Simulation summary

| Compound | Symmetry | System | Functional | Remark | Result |
|---|---|---|---|---|---|
| CsLuGaF7 | Amm2 | - | DFT (r2SCAN) | - | ΔH_f -3.5 eV atom⁻¹ |
| MoS2 | P6_3mc, no. 186 | - | PBEsol+DMFT | - | largest paramagnetic-state d-shell local moment at long times 0.107 μB; instantaneous d-shell moment (maximum over sites) 1.782 μB; quasi-particle mass in units of the bare band mass 1.098 |
| YSc2InN4 | I4/mmm | - | DFT (r2SCAN) | - | lattice constant a 4.673 Å; unit cell dimension c 9.267 Å; crystal density 5.737 g/cc; average nearest-neighbor distance 2.314 Å; shortest Sc–neighbor distance in the first coordination shell 2.317 Å; largest Sc–ligand distance in the first coordination shell 2.337 Å |
| open-framework Si (Si24) | - | under biaxial strain of -0.5% in the (010) plane | hybrid DFT (HSE06) | - | largest Si–ligand distance in the first coordination shell 2.371 Å; lattice strain perpendicular to the (010) planes 0.201 % |
| Sc2AlN3 | P-3m1, no. 164 | under biaxial strain of +2.4% in the (0001) plane | DFT (r2SCAN) | without LO-TO splitting | highest phonon wavenumber at q = 0 (without LO–TO splitting) 688 cm^-1 |
| GaBP2 | P3m1 | -1.5% biaxial strain in the (0001) plane | hybrid DFT (HSE06) | - | V/N 15 Å³/atom |
| NiAlGe | F-43m, no. 216 | P = 16 GPa | N12 | - | density of electronic states g(E) within roughly 0.2 eV on either side of the Fermi level 0.296 states/eV per atom; Fermi-surface average of v_F 9.880 10⁵ m/s |
| WNi2 | Immm | - | vdW-DF-cx | - | ΔH_f -0.1 eV atom⁻¹ |